Simulation summary

## W5Ge3 in I4/mcm, tetragonal
PBEsol results
V/N: 15 A^3/atom

## CaTcF6 in R-3, rhombohedral, (0001) plane strained biaxially by -2%
LDA results
calculated bandgap: 0.0 eV

## Fe2CoPt3 in P2/m, monoclinic
optB88-vdW+SOC results
average DOS within approximately ±0.2 eV of the Fermi level: 0.940 states/eV per atom
maximum local spin moment: 2.890 Bohr magnetons
highest atom-resolved orbital moment mL in absolute value: 0.077 Bohr magnetons

## 1T-niobium(IV) selenide, uniaxial strain ε = +1.2% along [1-100]
r2SCAN+D3(BJ) results
average DOS within approximately ±0.2 eV of the Fermi level: 0.609 states/eV per atom
⟨vF⟩: 4.490 10⁵ m/s
strain-induced change in total energy: 1.177 meV/atom
uniaxial tensile stress (negative in compression): 1.427 GPa